DFT results

Ni2 Pd1 Sc6 Zn3 (Cmmm) by SOGGA11 => average DOS within approximately ±0.4 eV of the Fermi level 0.740 states/eV per atom, enthalpy of mixing ΔH$_{mix}$ from the P4/mmm end members Sc$_{2}$NiZn and Sc$_{2}$PdZn 1.920 meV per atom
Au1 Pd1 Sc1 (I4mm) by LDA => average DOS within approximately ±0.4 eV of the Fermi level 0.529 states/eV per atom
Ge1 Hf1 Mo1 (Pnma) by rev-vdW-DF2 => average DOS within approximately ±0.4 eV of the Fermi level 0.468 states/eV per atom
Zr2Ta2CoIrSi4 (C222) by GGA-PBEsol => average DOS within approximately ±0.4 eV of the Fermi level 0.832 states/eV per atom, electron spin polarization in an energy window around E$_{F}$ -5.95 %, arithmetic mean of the Voigt and Reuss shear moduli 41.33 GPa, Hill-averaged Young's modulus 115.3 GPa, highest Γ-point phonon frequency of the simulation cell 527.7 cm^-1, highest spin magnetic moment among all atomic sites 0.722 μB